Simulation summary

According to r2SCAN, Sr6Ru3O14 [P3] (remark: not the ground state) has a largest single-site spin moment (m_max) of 1.743 μB.

According to MVS, a neutral F vacancy in CuF3 [P6322] (24-atom cell) has a largest single-site spin moment (m_max) of 1.084 μB.

At the EV93 level, Cs₂RbFeF₆ [Fm3̄m] shows a largest single-site spin moment (m_max) of 4.194 μB.

At the HSE06 level, W on the Al site in rhombohedral LaAlO₃ (1 in 8) (remark: doubtful: differences from other cells or methods may come from unequal k-meshes, smearings or other settings) shows a largest single-site spin moment (m_max) of 1.498 μB.

At the PBEsol level, a neutral Al vacancy (site 1 of 2) in GaAl2BAs4 [R3m] (32-atom cell) shows a largest single-site spin moment (m_max) of 0.243 μB.

According to mBJ, BaCuO₆I [P312] has a largest single-site spin moment (m_max) of 1.104 μB.

At the PBEsol+SOC level, Eu₂H₃Br [P3̄m1] shows a largest single-site spin moment (m_max) of 6.586 μB and a largest magnitude of the atomic orbital moment μL of 0.113 μB.

According to r2SCAN+rVV10, Ac2MnO2Se2 [P-1] has a largest single-site spin moment (m_max) of 4.161 μB.

At the r2SCAN level, a neutral vacant Sn site in BaAgAuSnSe₄ [C2] (32-atom cell) shows a largest single-site spin moment (m_max) of 0.269 μB.

According to r2SCAN+rVV10, K3NiO2 [P42/mnm] has a largest single-site spin moment (m_max) of 0.846 μB.

According to r2SCAN+rVV10, a (010) slab of CuMnBiSe₃ [P2₁/m] (3.9 Å film) (remark: not the ground state) has a largest single-site spin moment (m_max) of 4.414 μB.

According to PBEsol, a (100) slab of Co₂Ge₃O₈ [C2/m] (14.3 Å film) has a largest single-site spin moment (m_max) of 2.492 μB.